Calculated properties

Crystal  Symmetry  Theory  Result  lab value
Mg2CoI6  P-31m  HSE06  computed minimum direct band gap 2.93 eV; computed band gap including spin-orbit coupling 2.62 eV  -
MgCrV(PO4)2F2  P1  r²SCAN+U shifted to the HSE06 gap  index of refraction at 589 nm for light polarized 3° from the c-axis 1.67; refractive index at 589 nm for light polarized at 41° to a 1.74; refractive index at 589 nm in a direction 53° from the b axis 1.76  -
Nb5GaGe2  I4/mcm  r2SCAN  closest Ga–Ga contact distance 2.56 angstrom; closest Nb–Nb contact distance 2.56 angstrom; distance between the nearest niobium and germanium atoms 2.70 angstrom  -
Li6Au5Zn  C2/m  r2SCAN  imaginary dielectric function ε2 (interband only) at 3 eV 5.1; imaginary dielectric function ε2 (interband only) at 5 eV 2.9  -
Rb4NpPu3S8  R-3m  r²SCAN+rVV10  average electron effective mass 13.00 m_0  -
NaTlInCl3  P21/m  HSE06  computed minimum direct band gap 1.28 eV; computed band gap including spin-orbit coupling 1.16 eV; computed min. direct gap (incl. SOC) 1.16 eV  -
Mg2Ir3PdSi4  P-4m2  r2SCAN  formation enthalpy -0.7 eV atom⁻¹  -
ordered AgHg0.5Cd0.5F4  F222  r2SCAN  distance between the nearest silver and fluorine atoms 2.12 angstrom; distance between the nearest cadmium and fluorine atoms 2.32 angstrom; distance between the nearest mercury and fluorine atoms 2.36 angstrom  -
RbCu2TaSe4  Ama2  r²SCAN+rVV10  me* along a 1.1 m_0; me* along c 1.8 m_0; me* along b 9.1 m_0  -
MnNiGe  P-62m  r2SCAN  electric field gradient Vzz at Mn -0.33 ×10²¹ V/m²; ηQ(Mn) 0.82; modulus of the manganese nuclear quadrupole coupling e²Qq/h 2.62 MHz; highest nuclear quadrupole resonance frequency of manganese 0.714 MHz; electric field gradient Vzz at Ni 0.88 ×10²¹ V/m²; ηQ(Ni) 0.22  -
MgSiO3 perovskite  -  HSE06  computed electronic band gap 8.0 eV  MgSiO3 (enstatite, Pbca): band gap 8.8 eV (300 K, normal-incidence specular reflectance)
C13H12CrO5  P-1  r²SCAN+rVV10 shifted to the HSE06 gap  refractive index at 589 nm in a direction 43° from the b axis 1.84; refractive index at 589 nm in a direction 51° from the b axis 1.86; refractive index at 589 nm for light polarized at 46° to a 1.97  -